LiVF₃ in R3̄, +0.5% biaxial strain in the (0001) plane | PBEsol | magnetization M 0.00 μB per atom